Simulation summary

## monoclinic Ba3ScAl2O8 (C2/m)
DFT (r2SCAN) results
bulk modulus: 104 GPa

## orthorhombic Zn13Ga3 (Amm2)
DFT (r2SCAN) results
wavelength (dip in reflectance): 600 nm
reflectance (dip in reflectance): 54 %

## cubic La8GeSe7 (Fm-3m)
r2SCAN+rVV10 results
absorption of a small sphere in water (400 to 700 nm): 22 μm²/μm³
absorption of a small sphere in water (700 to 1350 nm): 23 μm²/μm³

## triclinic C9H8N2S5 (P-1)
r2SCAN+rVV10 results
electron mass (along a): 2.4 m_e

## monoclinic C8H13N2O5P (Pc)
r2SCAN+rVV10 results
shear modulus: 7.3 GPa
Young's modulus: 19.0 GPa
Poisson ratio: 0.31
density: 1.62 g/cm³
hydrostatic bulk modulus: 16.1 GPa
universal anisotropy index: 2.2

## rhombohedral Gd2(C3H2O6)3·6H2O (R32)
r2SCAN+rVV10 results
bulk modulus: 41 GPa

## ZnMoO4·H2O (C2/c)
DFT (r2SCAN) results
field gradient Vzz (Zn): 6.59 ×10²¹ V/m²
field gradient's asymmetry (Zn): 0.24
quadrupole coupling size (Zn): 19.4 MHz
highest NQR line (Zn): 5.77 MHz
field gradient Vzz (Mo): -2.45 ×10²¹ V/m²
field gradient's asymmetry (Mo): 0.94

## tetragonal HfNi2Ir (P4/mmm)
DFT (r2SCAN) results
states at Fermi level with spin-orbit coupling: 0.67 per eV per atom
cohesive energy with spin-orbit coupling: 6.00 eV/atom

## FePtCu (Imm2)
DFT (r2SCAN) results
magnetisation: 1.04 T
spin polarisation at Fermi level: -44 %

## tetragonal CaCu2BS4 (I-42m)
DFT (r2SCAN) results
unscreened plasma energy of free electrons: 2.35 eV
least unscreened plasma energy over polarisations: 2.24 eV
lowest plasmon: 19.15 eV
sunlight absorbed by an opaque piece: 74 %
daylight through a 10 nm film: 83 %
width of hyperbolic range: 0.00 eV

## monoclinic Ta2Pd4Pt (C2/m)
DFT (r2SCAN) results
elastic constant (C11): 348 GPa
elastic constant (C12): 197 GPa
elastic constant (C13): 156 GPa
elastic constant (C22): 318 GPa
elastic constant (C23): 227 GPa
elastic constant (C33): 305 GPa

## hexagonal HfTiSbP (P-6m2)
DFT (r2SCAN) results
formation energy: -1.05 eV/atom

## monoclinic Fe2Ni3Ir (P21/m)
DFT (r2SCAN) results
electrons per atom (filled shells, Fe 3d): 6.6
band centre from the Fermi level (filled shells, Fe 3d): -3.45 eV
electrons per atom (filled shells, Ni 3d): 8.8
band centre from the Fermi level (filled shells, Ni 3d): -2.33 eV
electrons per atom (filled shells, Ir 5d): 8.2
band centre from the Fermi level (filled shells, Ir 5d): -3.36 eV

## orthorhombic BaSnF4 (Amm2)
DFT (r2SCAN) results
elastic constant (C11): 77.4 GPa
elastic constant (C12): 42.1 GPa
elastic constant (C13): 25.8 GPa
elastic constant (C22): 68.3 GPa
elastic constant (C23): 38.0 GPa
elastic constant (C33): 48.3 GPa

## orthorhombic C22H14Br2N2 (Pnc2)
r2SCAN+rVV10 results
distance to the next valence band: 0.00 eV

## orthorhombic Y4NiSe3 (Cmmm)
DFT (r2SCAN) results
bulk modulus: 72 GPa

## monoclinic K2CaHgF6 (P21/c)
hybrid DFT (HSE06) results
calculated band gap: 5.31 eV

## orthorhombic Cu2CoGeSe4 (Pmn21)
DFT (r2SCAN) results
hole mass (along a): 0.48 m_e
hole mass (along c): 2.4 m_e
hole mass (along b): 4.4 m_e

## orthorhombic Ta5NbMo6 (Immm)
DFT (r2SCAN) results
states at Fermi level with spin-orbit coupling: 0.57 per eV per atom

## tetragonal VNi5Al4 (P4/mmm)
DFT (r2SCAN) results
bulk modulus: 179 GPa

## ScRhB4 (Cmmm)
DFT (r2SCAN) results
elastic constant (C44): 157 GPa
elastic constant (C55): 101 GPa
elastic constant (C66): 178 GPa

## trigonal SbSe2 (P-3m1)
r2SCAN+rVV10 results
elastic constant (C11): 84.7 GPa
elastic constant (C12): 40.9 GPa
elastic constant (C13): 14.8 GPa
elastic constant (C33): 31.0 GPa
elastic constant (C44): 7.1 GPa
elastic constant (C14): -5.5 GPa

## tetragonal NbPd3Pt4 (I4/mmm)
DFT (r2SCAN) results
states at Fermi level with spin-orbit coupling: 0.72 per eV per atom

## Ni3Pt3Ga2 (Pmmm)
DFT (r2SCAN) results
sizes of spin moments (with spin-orbit coupling, Ni): 0.57 μB
net spin moment (with spin-orbit coupling): 1.78 μB per formula unit